First-principles data

Compound	Space group	Method	Bulk modulus [GPa]	lab value
tetragonal titanium molybdenum carbide (Ti₃Mo₅C₃)	P4/mmm, No. 123	r2SCAN	251	-
tetragonal Ni-Be-Zn compound Ni₂BeZn	P4/mmm, No. 123	r2SCAN	183	-
trigonal titanium carbide (Ti₉C₄)	P31m, No. 157	r2SCAN	147	-
Hf3V3BeGe2	P-62m	PBEsol	158	-
rock salt titanium monocarbide	-	r2SCAN	264	bulk modulus = 240 GPa
tetragonal tantalum iron cobalt antimonide (Ta₂FeCoSb₂)	P-4m2, No. 115	r2SCAN	180	-
Sc6Tl2O	Fm-3m	r2SCAN	84	-
cubic iron beryllium nitride (Fe₆Be₂N)	Fm-3m, No. 225	r2SCAN	166	-
triclinic ordered Hf₀.₅Zr₀.₅O₂	P-1, No. 2	r2SCAN	198	-
orthorhombic tungsten(VI) oxide	Pnma, No. 62	r2SCAN	57	WO3 (P21/c): bulk modulus = 27 GPa
hexagonal Ti₄SiN₃	P6₃/mmc, No. 194	r2SCAN	232	-
NaCdZnAlS4	I-4	r2SCAN	57	-